First-principles data

Calculations on V substituting for Nb in A15 Nb3Si [Pm-3n] (1 in 24) with PBEsol yield a DOS near EF (about ±0.4 eV) of 1.077 states/eV per atom.
With r2SCAN+rVV10, we obtain for the (010) facet of NbFeGe [Pnma, orthorhombic] (7.6 Å thick layer) a DOS near EF (about ±0.2 eV) of 0.579 states/eV per atom, a spin polarization near the Fermi level of -2.24 % and a maximum atom-resolved spin moment of 2.981 μ_B.
Calculations on the point defect Ga_Mn in Ag2MnI4 [P-42m, tetragonal] (substituted fraction x = 1/4) with DD-RSH-CAM yield a computed HOMO-LUMO gap of 1.516 eV, a total spin magnetic moment of the cell of 16 μ_B and a maximum atom-resolved spin moment of 4.644 μ_B.
Calculations on the (110) facet of MoRh2Zn [P4/mmm, tetragonal] (3.9 Å thick layer) with r2SCAN yield a workfunction of 4.7 eV.
With r2SCAN+D3(BJ), we obtain for ZnVO3 [Pnma, orthorhombic] a V/N of 9 Å³ per atom.
With r2SCAN, we obtain for Ca3PBr3 [Pm-3m] a hole eff. mass (directional harmonic avg.) of 0.454 mₑ, a VRH shear modulus G of 26.81 GPa, an isotropic Young's modulus in the Voigt–Reuss–Hill (VRH) scheme of 65.75 GPa, a second-order elastic constant C11 of 94.18 GPa, a second-order elastic constant C12 of 12.97 GPa and a second-order elastic constant C44 of 20.18 GPa.
With EAM (force field), we obtain for CoAg [P-3m1, trigonal] a second-order elastic constant C44 of 40.73 GPa, a ν (Hill average) of 0.350, an aggregate compressional wave velocity VP of 4.583 km/s, a transverse sound velocity vt of the polycrystalline aggregate of 2.203 km/s and a Debye temperature (elastic) of 304.0 K.
With SevenNet-l3i5 (machine-learned potential), we obtain for Y3AsS2 [Immm] a K0 of 90 GPa.
Calculations on the (110) facet of Mg3Sc4Al [P4/mmm, tetragonal] (7.4 Å thick layer) with r2SCAN yield a γ_surf of 1.2 J m-2.
Calculations on the neutral point defect Kr_i in K7TaAs4 [Pmn21, orthorhombic] (24-atom simulation cell, with respect to the elemental phases) with PET-OMat-S (machine-learned potential) yield an E_f of 0.8 eV.
Calculations on the (100) facet of Au2In2Bi [Cmc21, orthorhombic] (6.4 Å thick layer) with r2SCAN+SOC (remark: doubtful) yield a DOS near EF (about ±0.2 eV) of 0.303 states/eV per atom.
With PET-OMAD-S (machine-learned potential), we obtain for a neutral Rh vacancy (4-fold site) in La2Rh3GaSi4 [P-4m2] (30-atom cell, from the pure elements) an E_f of 1.4 eV.
Calculations on the (100) surface of WRhPtNi [I-4m2] (5.7 Å film) with vdW-DF (remark: doubtful: it includes the strain energy of another functional's geometry) yield a γ_surf of 2.6 J m-2.
Calculations on CdZn4S2Te3 [R3m, rhombohedral] with HISS+SOC yield a conduction-band effective mass of 0.18 mₑ.
With BEEF-vdW, we obtain for the point defect Ga_V in NbVO5 [Pnma, orthorhombic] (substituted fraction x = 1/4) (remark: doubtful: the moment doesn't fit the electron count, so bands are partly filled on this k-mesh) a total spin magnetic moment of the cell of 1.478 μ_B and a maximum atom-resolved spin moment of 0.246 μ_B.
With HSE06, we obtain for Au substituting for Ag (site 1 of 4) in Ag5Al7 [Pm] (1 in 10) a substitution energy of -0.6 eV.
Calculations on the (100) surface of Co2PtNi8 [C2/m] (12.3 Å film) with HSE06 yield a computed electronic band gap of 0.0 eV.
Calculations on CoSi4 [I4/mmm, tetragonal] with r2SCAN yield a DOS near EF (about ±0.4 eV) of 0.245 states/eV per atom.
Calculations on the (11-20) facet of Pb2CdSnSe4 [R3m, rhombohedral] (6.3 Å thick layer) with HSE06 yield a mean distance to the closest neighbouring atom of 2.696 angstrom, a film thickness (nucleus to nucleus) of 4.437 angstrom and a minimum interatomic distance of 2.496 angstrom.
With PBEsol, we obtain for the neutral point defect V_Ti in TiP2S6 [R3, rhombohedral] (supercell size: 36 atoms) (remark: doubtful: the moment doesn't fit the electron count, so bands are partly filled on this k-mesh) a computed widest band gap in the vicinity of the Fermi level of 1.078 eV and a computed HOMO-LUMO gap of 0.000 eV.
Calculations on a neutral I vacancy in RbGeBr2I [P21/m] (30-atom cell) with r2SCAN yield a total spin magnetic moment of the cell of 1 μ_B and a maximum atom-resolved spin moment of 0.350 μ_B.
Calculations on Zr4NiZn3 [P4/mmm, tetragonal] with SevenNet-0 (machine-learned potential) (remark: without LO-TO splitting) yield a top zone-centre optical mode of 182 cm⁻¹.
Calculations on a (100) film of SrMg2Ag4 (thickness: approx. 11 Å, indexing: ordered cell) with LDA (remark: doubtful) yield a DOS near EF (about ±0.2 eV) of 0.434 states/eV per atom.
With optPBE-vdW, we obtain for Y3NiLiCuAl3 [P-62c, hexagonal] a DOS near EF (about ±0.4 eV) of 0.799 states/eV per atom.